Simulation summary

Formula & Symmetry & System & Functional & Remark & Result \\
\hline
amorphous In-Ga oxide (In:Ga = 1:1) & - & O atom (bonded to 2 In and 1 Ga at 1.81 to 2.10 Å), defect-free, quenched sample 7 & LAK on r2SCAN geometries & such values missed their lab check; a learned potential made the glass & oxygen-17 quadrupolar coupling C_Q 4.57 MHz \\
Co1 Si2 & #225 & fluorite structure, (110)[1-10] shear, other stress components relaxed & RPBE & the same calculation in r2SCAN missed its lab check; in r2SCAN an instability sets in before the peak & ideal shear strength (first maximum of the true stress) 24.1 GPa \\
the reaction CHOH* → CH* + OH* on η2-CuAl(001) & - & - & non-spin-polarized r2SCAN+rVV10//rev-vdW-DF2 in VASP & the same calculation in rev-vdW-DF2 missed its lab check; these minima needn't be the lowest & Ea,fwd (from the adjacent pre-TS minimum) 0.223 eV; barrier of the reverse reaction from the nearest minimum on the product side of the transition state 1.498 eV \\
hexagonal La2O3 & #164 & Zn at the La position, charge +2, spin 3/2, about C3v symmetry, nucleus: La with 7 O at 2.35 to 2.80 Å, 2.77 Å from the atom with the most spin, mean of 6 alike & r2SCAN on HSE06 geometries & a lower, rearranged state exists; the ground state is unsure; the isotropic part lacks core polarization & ¹³⁹La isotropic hyperfine coupling constant -5.62 MHz; ¹³⁹La dipolar hyperfine term A_dip (A∥ = A_iso + 2A_dip) -0.55 MHz \\
HCHO* → CH2* + O* on ethylbenzene-precovered Ru(0001) (1.3 molecules/nm²) & - & 1.59 nm² cell, PhEt: ethylbenzene & RPBE//rev-vdW-DF2 & any barrier to entering the layer is left out & transition-state energy referenced to the vapor-phase reactant 0.36 eV \\
interstitial hydrogen near the interface between amorphous Al2O3 and monolayer WSe2 & - & depth 0.4 Å in 1L-WSe2 (from interface 2), 1 O neighbours at q = +1, 1 Al neighbours at q = -1 & HSE06+D3(BJ) & one site in one model; includes a wider rearrangement of the stack; not converged with the cell's size; its depth differs with its charge; this method missed its lab check; includes rebonding & ΔQ = (Σ mi ΔR_i²)^½ between charge states +1 and -1 8.4 amu^½ Å \\
Ru atom dissolved interstitially in amorphous WO3 & - & q = +1, EF = Eg/2 above the VBM, average of the lowest-energy sites of all cells & DFT (r2SCAN) & not checked against measurements; a learned potential made the glass; the glass settled further in some cells; charge or spin leaves the guest in some cells & solution energy with respect to elemental bulk Ru 0.07 eV; solution energy (atomic Ru reference) -6.20 eV \\
adsorbate-free bixbyite In2O3(111) & - & etch step Cl2(g) → Cl (on 1 In and 1 O) + Cl (on 2 In), with the surface's In-O parted (Cl2 breaking its Cl-Cl bond), simulation cell of 1.78 nm² & r2SCAN+rVV10 & charges from the smooth valence density & net atomic charge of the reacting In in the TS from Bader analysis 1.91 e; net atomic charge of the reacting O in the TS from Bader analysis -1.24 e \\